Relaxed structures from a DFT study of Mn on Ga's site at the As core of the perfect 60° dislocation in GaAs (F-43m)

They can include metastable forms and reference structures, such as a clean host or a free molecule. Learned potentials proposed many of the starting structures, and made any amorphous part.

The defect in the dipole's cell (As288Ga287Mn, net moment 4 μB), relaxed in r2SCAN:
576
Lattice="18.9511 -19.7375 -0.8986 22.6495 19.7375 0.508 0 0 16.0337" pbc="T T T"
As 24.819 -0.434 -0.235
As 16.042 -3.764 0.035
As 23.01 -3.71 0
Ga 18.293 -2.889 -0.037
Ga 25.316 -2.87 0.007
Ga 23.18 -6.173 0.133
As 20.647 -16.863 0.214
Ga 23.027 -16.027 0.209
As 23.192 -13.56 0.235
Ga 25.555 -12.764 0.249
As 25.609 -10.273 0.226
Ga 20.93 -9.455 0.219
As 20.875 -6.994 0.155
As 27.96 -6.919 0.201
Ga 16.266 -6.201 0.213
As 30.337 -3.434 0.186
Ga 16.125 -16.041 0.273
As 16.279 -13.587 0.331
Ga 18.582 -12.745 0.267
As 18.627 -10.29 0.265
Ga 27.955 -9.439 0.265
Ga 30.301 -5.991 0.269
Ga 14.079 -9.513 0.401
As 14.029 -7.099 0.422
Ga 11.631 -3.047 0.423
As 11.138 -0.668 0.38
As 11.786 -10.295 0.522
Ga 32.878 -2.738 0.496
Ga 9.473 -6.373 0.64
As 7.161 -7.054 0.74
As 40.426 -0.439 0.67
As 33.501 -0.317 0.741
Ga 35.913 0.444 0.698
As 9.454 -3.99 0.788
As 36.461 2.866 0.843
Ga 5.162 -2.852 0.899
Ga 32.138 3.968 1.013
Ga 34.445 7.038 0.969
As 5.707 -0.437 1.083
Ga 8.132 0.345 1.077
Ga 1.196 0.439 1.055
As 8.821 2.753 1.142
As 29.901 3.11 1.147
As 32.132 6.356 1.067
As 11.316 6.003 1.244
Ga 27.561 7.073 1.246
Ga 29.814 10.276 1.175
Ga 11.357 3.45 1.258
Ga 13.652 6.922 1.321
As 13.659 9.445 1.271
As 27.522 9.493 1.265
Ga 16.004 10.27 1.347
Ga 25.335 13.588 1.35
Ga 25.442 3.74 1.413
As 18.404 6.15 1.404
As 25.313 6.185 1.356
Ga 20.711 6.98 1.403
As 20.671 9.442 1.378
Ga 22.976 10.279 1.355
As 23.031 12.736 1.386
As 16.066 12.759 1.354
Ga 18.427 13.555 1.4
As 25.499 16.04 1.433
As 14.436 -0.546 1.523
As 16.248 2.832 1.453
As 23.207 2.858 1.501
Ga 18.55 3.683 1.486
As 18.624 16.02 1.462
Ga 21 16.861 1.472
As 21.353 -0.443 1.736
Ga 16.666 0.382 1.653
Ga 23.611 0.418 1.724
As 28.272 -0.358 1.77
As 19.496 -3.721 1.993
Ga 14.92 -2.932 2.045
Ga 21.776 -2.884 1.965
Ga 19.698 -6.173 2.149
As 26.603 -3.656 2.055
Ga 28.947 -2.77 2.117
Ga 30.267 0.903 2.067
Ga 19.539 -16.026 2.226
Ga 22.042 -12.736 2.24
As 22.096 -10.27 2.225
Ga 24.425 -9.452 2.219
As 17.422 -7.017 2.218
As 24.39 -6.976 2.153
Ga 26.716 -6.136 2.18
As 17.202 -16.888 2.264
As 19.713 -13.568 2.263
As 29.12 -10.316 2.289
Ga 17.487 -9.465 2.273
As 31.478 -6.886 2.305
Ga 15.187 -12.744 2.354
As 15.208 -10.314 2.388
Ga 12.872 -6.274 2.423
As 12.747 -3.861 2.406
Ga 10.642 -9.524 2.55
Ga 33.856 -6.122 2.454
As 34.017 -3.637 2.507
As 10.614 -7.125 2.615
Ga 36.456 -2.863 2.574
As 36.968 -0.432 2.692
Ga 39.351 0.417 2.683
Ga 6.075 -6.208 2.768
Ga 8.452 -3.091 2.828
Ga 32.568 0.729 2.789
As 6.153 -3.777 2.875
Ga 35.463 3.786 2.868
As 33.171 3.084 2.986
As 35.542 6.207 2.952
As 9.047 -0.724 3.097
As 2.27 -0.416 3.054
Ga 4.648 0.437 3.085
As 5.205 2.864 3.111
Ga 7.653 3.626 3.141
Ga 30.997 7.114 3.095
Ga 28.76 3.903 3.17
As 7.76 6.117 3.16
As 28.718 6.31 3.233
Ga 10.141 6.891 3.228
As 30.967 9.515 3.156
As 12.666 2.704 3.299
As 14.879 6.122 3.349
Ga 12.489 10.32 3.255
Ga 26.395 10.304 3.286
As 26.427 12.74 3.338
Ga 13.143 0.232 3.411
As 26.596 2.914 3.423
Ga 14.987 3.635 3.416
As 21.882 6.159 3.412
Ga 17.207 6.965 3.395
Ga 24.161 7.006 3.364
As 17.181 9.443 3.36
As 24.114 9.455 3.353
Ga 19.511 10.262 3.382
As 19.575 12.728 3.402
Ga 21.905 13.562 3.401
As 19.763 2.857 3.515
Ga 22.037 3.702 3.49
As 22.099 16.02 3.469
Ga 24.432 16.889 3.454
As 17.895 -0.447 3.704
Ga 20.154 0.41 3.702
Ga 27.039 0.497 3.721
As 24.818 -0.433 3.772
As 23.009 -3.709 4.001
Ga 18.334 -2.882 3.985
Ga 25.315 -2.87 4.011
Ga 23.181 -6.171 4.141
As 16.101 -3.759 4.062
As 20.647 -16.863 4.222
Ga 23.026 -16.026 4.218
As 23.192 -13.558 4.244
As 25.608 -10.27 4.234
Ga 20.931 -9.454 4.226
As 20.876 -6.994 4.161
As 27.959 -6.918 4.209
Ga 16.271 -6.199 4.222
As 30.336 -3.434 4.195
Ga 16.126 -16.043 4.284
As 16.281 -13.591 4.344
Ga 25.554 -12.76 4.257
Ga 18.583 -12.745 4.275
As 18.628 -10.29 4.272
Ga 27.955 -9.437 4.273
Ga 30.301 -5.99 4.277
Ga 14.074 -9.486 4.4
As 14.017 -7.064 4.406
Ga 11.643 -3.017 4.426
As 11.14 -0.641 4.391
As 11.788 -10.289 4.531
Ga 32.877 -2.738 4.504
Ga 9.478 -6.366 4.648
As 7.166 -7.049 4.746
As 40.426 -0.44 4.678
Ga 35.912 0.445 4.708
As 9.472 -3.983 4.782
As 33.5 -0.317 4.75
Ga 5.172 -2.856 4.906
As 36.461 2.867 4.854
Ga 32.138 3.97 5.022
Ga 34.447 7.043 4.977
As 5.709 -0.439 5.09
Ga 8.136 0.333 5.078
Ga 1.196 0.439 5.062
As 8.822 2.747 5.147
As 32.133 6.358 5.076
As 29.902 3.112 5.157
Ga 29.818 10.281 5.182
Ga 11.358 3.452 5.266
As 11.316 6.005 5.253
Ga 13.652 6.924 5.33
Ga 27.564 7.076 5.254
As 13.659 9.447 5.28
As 27.526 9.496 5.273
Ga 25.445 3.743 5.421
As 18.406 6.153 5.413
As 25.315 6.188 5.364
Ga 20.712 6.982 5.412
As 20.672 9.443 5.387
Ga 16.005 10.272 5.356
Ga 22.976 10.28 5.365
As 23.032 12.736 5.396
As 16.067 12.76 5.363
Ga 18.428 13.556 5.409
Ga 25.336 13.588 5.36
As 25.507 16.039 5.443
As 14.445 -0.542 5.533
As 16.252 2.835 5.462
As 23.21 2.861 5.51
Ga 18.554 3.687 5.494
As 18.626 16.02 5.473
Ga 21.003 16.861 5.486
As 21.362 -0.44 5.748
Ga 16.674 0.386 5.662
Ga 23.617 0.422 5.734
As 28.271 -0.357 5.779
As 19.528 -3.718 6.008
Ga 14.939 -2.929 6.047
Ga 21.799 -2.881 5.978
As 26.599 -3.655 6.063
Ga 28.945 -2.77 6.125
Ga 30.266 0.904 6.077
Ga 19.54 -16.025 6.234
Ga 22.043 -12.735 6.249
As 22.096 -10.269 6.234
Ga 24.425 -9.451 6.229
As 17.428 -7.02 6.224
As 24.389 -6.975 6.162
Ga 19.703 -6.173 6.157
Ga 26.716 -6.135 6.188
As 17.204 -16.889 6.273
As 19.713 -13.567 6.272
As 29.12 -10.314 6.297
Ga 17.489 -9.465 6.28
As 31.478 -6.884 6.313
Ga 15.184 -12.733 6.359
As 15.204 -10.299 6.388
Ga 12.879 -6.263 6.427
As 12.762 -3.851 6.396
Ga 33.856 -6.122 6.462
As 34.016 -3.637 6.516
Ga 10.644 -9.516 6.559
As 10.62 -7.117 6.623
Ga 36.453 -2.864 6.582
As 36.97 -0.433 6.7
Ga 39.353 0.417 6.692
Ga 6.082 -6.207 6.776
Ga 8.471 -3.088 6.832
Ga 32.568 0.732 6.799
As 6.17 -3.777 6.883
Ga 35.463 3.791 6.878
As 33.171 3.087 6.995
As 35.541 6.214 6.962
As 9.052 -0.718 7.105
As 2.268 -0.416 7.061
Ga 4.642 0.436 7.089
As 5.206 2.863 7.118
Ga 7.652 3.631 7.142
Ga 30.999 7.118 7.103
Ga 28.761 3.907 7.179
As 7.76 6.12 7.165
As 28.72 6.313 7.241
Ga 10.14 6.895 7.235
As 30.97 9.519 7.163
As 12.669 2.707 7.305
Ga 12.489 10.321 7.263
Ga 26.399 10.307 7.294
As 26.433 12.742 7.346
Ga 13.148 0.235 7.42
As 26.597 2.915 7.432
Ga 14.988 3.638 7.423
As 14.88 6.125 7.357
As 21.885 6.161 7.421
Ga 17.208 6.967 7.404
Ga 24.164 7.008 7.373
As 17.183 9.445 7.37
As 24.117 9.457 7.361
Ga 19.512 10.264 7.391
As 19.577 12.729 7.411
Ga 21.907 13.563 7.411
As 19.767 2.86 7.523
Ga 22.04 3.705 7.498
As 22.109 16.02 7.48
Ga 24.448 16.886 7.468
As 17.9 -0.444 7.714
Ga 20.158 0.413 7.711
Ga 27.041 0.499 7.731
As 24.82 -0.432 7.783
As 23.013 -3.707 8.019
Ga 18.355 -2.877 7.99
Ga 25.318 -2.869 8.024
As 16.131 -3.761 8.05
As 20.648 -16.862 8.231
Ga 23.028 -16.026 8.226
As 25.608 -10.272 8.243
Ga 20.931 -9.453 8.235
As 20.876 -6.993 8.172
As 27.959 -6.918 8.218
Ga 16.276 -6.2 8.227
Ga 23.182 -6.17 8.151
As 30.335 -3.433 8.203
Ga 16.126 -16.04 8.289
As 16.28 -13.587 8.347
As 23.192 -13.559 8.253
Ga 25.555 -12.763 8.266
Ga 18.584 -12.744 8.283
As 18.628 -10.289 8.281
Ga 27.955 -9.438 8.283
Ga 30.3 -5.99 8.286
Ga 14.075 -9.479 8.407
As 14.022 -7.058 8.411
Ga 11.684 -3.012 8.431
As 11.145 -0.64 8.4
As 11.788 -10.277 8.544
Ga 32.876 -2.738 8.512
Ga 9.487 -6.358 8.66
As 40.428 -0.44 8.687
Ga 35.913 0.445 8.715
As 7.175 -7.046 8.754
As 9.506 -3.975 8.787
As 33.501 -0.317 8.758
Ga 5.208 -2.864 8.926
As 36.462 2.867 8.86
Ga 32.139 3.975 9.031
Ga 34.446 7.053 8.988
As 5.702 -0.437 9.093
Ga 1.199 0.441 9.072
Ga 8.11 0.358 9.061
As 8.82 2.76 9.149
As 32.134 6.364 9.085
As 29.903 3.116 9.166
Ga 29.822 10.285 9.19
Ga 11.359 3.459 9.269
As 11.315 6.009 9.259
Ga 13.653 6.926 9.338
Ga 27.565 7.078 9.263
As 13.659 9.448 9.288
As 27.529 9.498 9.282
Ga 25.444 3.744 9.43
As 18.408 6.154 9.422
As 25.316 6.189 9.373
Ga 20.714 6.984 9.42
As 20.675 9.445 9.396
Ga 16.004 10.272 9.365
Ga 22.98 10.282 9.374
As 23.038 12.739 9.405
As 16.066 12.76 9.372
Ga 18.427 13.556 9.417
Ga 25.344 13.59 9.369
As 14.448 -0.546 9.534
As 16.254 2.839 9.47
As 23.21 2.861 9.519
Ga 18.555 3.688 9.502
As 18.624 16.02 9.48
As 25.53 16.041 9.458
Ga 21 16.861 9.49
Ga 16.671 0.389 9.668
Ga 23.615 0.422 9.744
As 21.359 -0.441 9.758
As 28.273 -0.355 9.788
As 19.516 -3.718 10.029
Ga 14.96 -2.942 10.017
Ga 21.791 -2.882 9.994
As 26.602 -3.655 10.074
Ga 28.947 -2.769 10.135
Ga 30.267 0.908 10.084
Ga 19.539 -16.025 10.243
As 22.096 -10.269 10.242
Ga 24.425 -9.451 10.237
As 17.425 -7.018 10.235
As 24.39 -6.975 10.172
Ga 19.701 -6.172 10.167
Ga 26.716 -6.135 10.198
As 17.203 -16.887 10.28
As 19.713 -13.566 10.281
Ga 22.042 -12.735 10.257
As 29.12 -10.316 10.306
Ga 17.488 -9.463 10.29
As 31.477 -6.885 10.322
Ga 15.186 -12.735 10.365
As 15.206 -10.302 10.392
Ga 12.892 -6.226 10.428
As 12.789 -3.816 10.419
Ga 33.855 -6.122 10.471
As 34.015 -3.637 10.524
Ga 10.648 -9.494 10.574
As 10.633 -7.09 10.642
Ga 36.453 -2.863 10.59
As 36.97 -0.433 10.708
Ga 39.353 0.418 10.699
Ga 6.089 -6.21 10.784
Ga 32.569 0.731 10.805
As 6.222 -3.786 10.904
Ga 8.541 -3.075 10.852
Ga 35.464 3.789 10.884
As 33.172 3.086 11.002
As 35.542 6.211 10.966
As 9 -0.685 11.086
As 2.272 -0.416 11.069
Ga 4.651 0.435 11.103
As 5.206 2.863 11.127
Ga 31.002 7.126 11.114
Ga 7.653 3.625 11.153
Ga 28.761 3.911 11.188
As 7.761 6.116 11.176
Ga 10.142 6.892 11.246
As 30.976 9.529 11.173
As 12.669 2.716 11.306
As 28.723 6.319 11.25
Ga 12.489 10.321 11.272
Ga 26.401 10.307 11.303
Ga 13.097 0.232 11.387
As 26.598 2.918 11.44
Ga 14.987 3.641 11.429
As 14.88 6.127 11.366
As 21.884 6.159 11.43
Ga 17.208 6.967 11.412
Ga 24.163 7.007 11.381
As 17.183 9.445 11.378
As 24.119 9.456 11.37
Ga 19.512 10.263 11.399
As 19.576 12.729 11.419
As 26.439 12.742 11.357
Ga 21.906 13.563 11.417
As 19.762 2.856 11.532
Ga 22.036 3.703 11.508
As 22.103 16.02 11.483
Ga 24.439 16.888 11.466
As 17.889 -0.451 11.721
Ga 20.149 0.408 11.721
Ga 27.041 0.501 11.74
As 24.821 -0.431 11.792
As 23.012 -3.708 12.029
Ga 18.323 -2.885 12.011
Ga 25.318 -2.869 12.034
As 16.087 -3.765 12.075
As 20.647 -16.862 12.239
Ga 23.027 -16.026 12.235
Ga 20.93 -9.454 12.244
As 20.876 -6.993 12.181
As 27.959 -6.919 12.227
Ga 16.271 -6.202 12.24
Ga 23.181 -6.171 12.16
As 30.336 -3.433 12.212
Ga 16.126 -16.04 12.298
As 23.192 -13.559 12.261
Ga 25.555 -12.764 12.274
Ga 18.583 -12.744 12.292
As 18.627 -10.288 12.29
As 25.609 -10.273 12.252
Ga 27.955 -9.438 12.291
Ga 30.301 -5.99 12.294
As 16.279 -13.586 12.355
Ga 14.076 -9.489 12.41
As 14.018 -7.07 12.411
As 11.06 -0.569 12.354
As 11.789 -10.29 12.546
Mn 11.739 -2.928 12.466
Ga 32.877 -2.738 12.521
Ga 9.519 -6.296 12.681
As 40.427 -0.439 12.694
Ga 35.913 0.445 12.723
As 7.201 -7.015 12.768
As 33.501 -0.317 12.766
As 9.556 -3.893 12.889
Ga 5.182 -2.862 12.907
As 36.462 2.867 12.868
Ga 32.139 3.97 13.038
Ga 34.447 7.043 12.992
As 5.705 -0.445 13.11
Ga 8.127 0.343 13.097
Ga 1.199 0.44 13.078
As 32.133 6.358 13.092
As 8.822 2.75 13.163
As 29.902 3.111 13.173
Ga 29.839 10.306 13.201
Ga 11.354 3.442 13.278
As 11.317 6 13.269
Ga 13.65 6.923 13.346
Ga 27.571 7.088 13.271
As 13.659 9.446 13.297
As 27.542 9.513 13.291
Ga 25.446 3.748 13.438
As 18.401 6.143 13.43
As 25.321 6.195 13.381
Ga 20.708 6.976 13.428
As 20.67 9.439 13.403
Ga 16.004 10.271 13.373
Ga 22.976 10.278 13.381
As 23.032 12.735 13.412
As 16.066 12.76 13.38
Ga 18.427 13.556 13.425
Ga 25.337 13.587 13.374
As 14.395 -0.566 13.528
As 16.238 2.819 13.477
As 23.211 2.863 13.527
Ga 18.543 3.674 13.511
As 18.624 16.02 13.488
As 25.512 16.038 13.452
Ga 21 16.862 13.497
Ga 16.637 0.361 13.667
As 21.358 -0.441 13.765
As 28.272 -0.357 13.796
Ga 23.615 0.422 13.752
As 19.511 -3.72 14.034
Ga 14.836 -2.966 14.024
Ga 21.787 -2.881 14.001
As 26.602 -3.656 14.082
Ga 28.947 -2.77 14.143
Ga 30.267 0.904 14.093
Ga 24.425 -9.453 14.245
As 17.423 -7.019 14.246
As 24.39 -6.977 14.18
Ga 19.699 -6.174 14.176
Ga 26.716 -6.136 14.206
As 17.203 -16.887 14.289
Ga 19.539 -16.025 14.251
As 19.713 -13.567 14.289
Ga 22.042 -12.735 14.266
As 22.095 -10.27 14.251
As 29.12 -10.317 14.314
Ga 17.487 -9.465 14.3
As 31.478 -6.886 14.33
Ga 15.185 -12.736 14.374
As 15.204 -10.303 14.402
As 12.666 -3.974 14.443
Ga 12.89 -6.357 14.467
Ga 33.856 -6.122 14.479
As 34.016 -3.637 14.532
Ga 10.634 -9.539 14.574
As 10.611 -7.144 14.646
Ga 36.454 -2.863 14.598
As 36.97 -0.433 14.716
Ga 39.353 0.418 14.708
Ga 6.079 -6.209 14.794
Ga 32.569 0.731 14.814
As 6.139 -3.78 14.903
Ga 8.426 -3.068 14.887
Ga 35.464 3.788 14.892
As 33.172 3.085 15.01
As 35.541 6.21 14.975
As 9.038 -0.711 15.131
As 2.268 -0.416 15.079
Ga 4.644 0.434 15.109
As 5.205 2.861 15.135
Ga 30.994 7.108 15.12
Ga 7.652 3.624 15.162
Ga 28.758 3.902 15.194
As 7.761 6.116 15.185
As 30.962 9.508 15.183
As 12.66 2.697 15.323
As 28.716 6.309 15.258
Ga 10.142 6.89 15.252
Ga 12.489 10.32 15.28
Ga 26.398 10.305 15.31
Ga 13.128 0.224 15.43
As 26.595 2.913 15.448
Ga 14.981 3.629 15.439
As 14.876 6.118 15.374
As 21.882 6.156 15.437
Ga 17.204 6.962 15.419
Ga 24.161 7.005 15.388
As 17.18 9.441 15.385
As 24.116 9.454 15.377
Ga 19.51 10.261 15.407
As 19.574 12.727 15.426
As 26.43 12.74 15.362
Ga 21.904 13.562 15.425
As 19.759 2.852 15.54
Ga 22.033 3.699 15.515
As 22.102 16.02 15.491
Ga 24.438 16.888 15.472
As 17.876 -0.453 15.722
Ga 20.14 0.403 15.723
Ga 27.039 0.497 15.747
